Calculated properties

## gas-phase formation of MoHCl3 and GeH3Cl from MoCl4 and GeH4 via ligand exchange
ωB97X-D3(BJ) results
Mo-H bond length in the first product (bond formed by the reaction): 1.65 Å
Mayer bond order (MBO) of the newly formed Mo–H bond in the first product: 0.98
Hirshfeld stockholder charge on the first product's molybdenum atom: 0.57 e
Ge-Cl bond length in the second product (bond formed by the reaction): 2.15 Å
BO_Mayer(Ge–Cl) of the new bond in product 2: 1.01
Hirshfeld (stockholder) charge on the second product's Ge atom: 0.33 e

## reactant complex of the gas-phase abstraction MoHCp(CO)3 + NH2 → MoCp(CO)3 + NH3, doublet
ωB97X-D3(BJ) results
Mo–H distance (bond broken in the reaction): 1.70 Å
Mo-H MBO (bond broken on reaction): 0.71
r(N–H) for the bond made in the reaction: 3.05 Å
MBO of the N–H bond that forms in the reaction: 0.00